Calculated properties

Al5Ni2CoRh2 [No. 12] by PBEsol → frequency of the lowest Γ-point optical mode (negative values denote imaginary frequencies) 129.0 cm⁻¹
InGa2PAs2 [I-4m2] by PBEsol → frequency of the lowest Γ-point optical mode (negative values denote imaginary frequencies) 54.79 cm⁻¹
BaLi4N2 [No. 141] by PET-OMAD-S (machine-learned potential) → frequency of the lowest Γ-point optical mode (negative values denote imaginary frequencies) 57.23 cm⁻¹
In3Se2S [No. 8] by PET-OMAD-S+D3(BJ) (machine-learned potential) → frequency of the lowest Γ-point optical mode (negative values denote imaginary frequencies) 41.87 cm⁻¹